Crystal; Symmetry; System; Functional; Remark; Ionization energy [eV]; measured
BaCuSb; P63/mmc; (11-20) surface, 6.8 Å film; N12; -; 3.1; -
AlN; P4_2/mnm, #136; (110) slab, 9.4 Å slab; DFT-PBEsol; -; 5.6; AlN (P63mc): ionisation energy = 9.5 eV (air-exposed epitaxial film, unchanged after sputter and anneal, synchrotron ARUPS)
Hg2Zn3Se4Te; R3m, #160; (010) slab, 4.2 Å slab; MS-B86bl; -; 5.5; -
W5S7Se3; -; tellurium replacing sulfur (Te_S) (site 3 of 7) in a sheet, 1 in every 14 substituted; TASK; doubtful; 5.5; -